{"compound": "Y4Au4SiGe3", "space_group": "Cm", "method": "optB88-vdW", "density of states within about 0.4 eV of the Fermi energy [states/eV per atom]": 0.432}
{"compound": "Sr-La-Ag-Zn compound SrLaAgZn", "space_group": "Pm, monoclinic", "system": "Pm ordering, 75% unlike pairs", "method": "r2SCAN meta-GGA", "density of states within about 0.4 eV of the Fermi energy [states/eV per atom]": 0.816, "energy relative to the Amm2 ordering [meV per atom]": -9.419}
{"compound": "Sr2Cu2O5", "space_group": "Pbam", "system": "+2.4% uniaxial strain along [100]", "method": "optB88-vdW+U", "density of states within about 0.4 eV of the Fermi energy [states/eV per atom]": 0.467}
{"compound": "Sc₃Zn₄Si₄ (scandium zinc silicide)", "space_group": "Immm, orthorhombic", "method": "r2SCAN meta-GGA", "density of states within about 0.4 eV of the Fermi energy [states/eV per atom]": 0.432}
{"compound": "Sc₈ZrN₆ (scandium zirconium nitride)", "space_group": "R3̄, rhombohedral", "system": "at a pressure of 1.5 GPa", "method": "r2SCAN+SOC", "density of states within about 0.4 eV of the Fermi energy [states/eV per atom]": 0.355}
{"compound": "WSn3S4Se4", "space_group": "Pm", "method": "SCAN+rVV10", "density of states within about 0.4 eV of the Fermi energy [states/eV per atom]": 0.202}
{"compound": "InAgO (indium silver oxide)", "space_group": "Cmme, orthorhombic", "system": "at a pressure of 2.5 GPa", "method": "r2SCAN meta-GGA", "density of states within about 0.4 eV of the Fermi energy [states/eV per atom]": 0.125}
{"compound": "Mg2CuAu3Zn10", "space_group": "Cm", "method": "r2SCAN meta-GGA", "density of states within about 0.4 eV of the Fermi energy [states/eV per atom]": 0.261}
{"compound": "Ti₅Te₈ (titanium telluride)", "space_group": "C2/m, monoclinic", "method": "r2SCAN meta-GGA", "density of states within about 0.4 eV of the Fermi energy [states/eV per atom]": 0.762}
{"compound": "Ba₃Sr₃Zn₂CdIn₃", "space_group": "Imm2, orthorhombic", "method": "HSE06 hybrid DFT", "density of states within about 0.4 eV of the Fermi energy [states/eV per atom]": 0.651}
{"compound": "HfTiIr4Zn2", "space_group": "P4/mmm", "system": "P4/mmm order with 100% unlike pairs", "method": "DFT (PBEsol)", "density of states within about 0.4 eV of the Fermi energy [states/eV per atom]": 0.230}
{"compound": "Nb2Ir3Ru3", "space_group": "P-3m1", "method": "DFT (PBEsol)", "density of states within about 0.4 eV of the Fermi energy [states/eV per atom]": 0.960, "G_Hill [GPa]": 161.6, "VRH-averaged elastic modulus E [GPa]": 414.5, "stiffness matrix element C11 [GPa]": 525.6, "stiffness matrix element C12 [GPa]": 223.6, "stiffness matrix element C13 [GPa]": 194.6}
{"compound": "MoCoGe", "space_group": "Pnma", "method": "DFT (PBEsol)", "density of states within about 0.4 eV of the Fermi energy [states/eV per atom]": 0.934}
{"compound": "La4AgZn2Al", "space_group": "C2", "method": "r2SCAN meta-GGA", "density of states within about 0.4 eV of the Fermi energy [states/eV per atom]": 0.856}
{"compound": "HgInGa₄Se₈ (mercury indium gallium selenide)", "space_group": "P4̄2m, tetragonal", "system": "-0.5% (001) biaxial strain", "method": "OFR2", "density of states within about 0.4 eV of the Fermi energy [states/eV per atom]": 0.291}
{"compound": "Fe-Ir-Pt-Al compound Fe₆IrPtAl₈", "space_group": "I4/mmm, tetragonal", "method": "TPSS", "density of states within about 0.4 eV of the Fermi energy [states/eV per atom]": 0.782, "spin polarisation near the Fermi level [%]": -47.88, "largest single-site spin moment (m_max) [μB]": 0.731}